a V_O–N complex (2 N in place of 2 O next to the vacancy) near the a-SiO2/a-InGaZnO4 interface in model 2 (2.3 Å from interface 1 on the amorphous InGaZnO4 side) was studied in r2SCAN (remark: one site in one model; the defect moves or rebonds away from this site; an unsure charge correction; a lower structure may be missing; involves a charge at which two N have bonded as N2 or its anion; its depth differs with its charge; not checked against measurements), where its reaction energy for passivation with N2 and O2 molecules as sources and sinks of atoms (negative if exothermic), EF at mid-gap of amorphous InGaZnO4 equals 4.33 eV. an O vacancy with 2 N in place of 2 O beside it near the interface of amorphous HfO2 on amorphous In2O3 (0.6 Å from interface 1 on the amorphous In2O3 side) was studied in HSE06 (remark: one site in one model; a lower state of another sort isn't counted; a lower structure may be missing; includes a wider rearrangement of the stack; an unsure charge correction; not checked against measurements), where its reaction energy for passivation with N2 and O2 molecules as sources and sinks of atoms (negative if exothermic), EF at mid-gap of amorphous In2O3 equals 2.71 eV.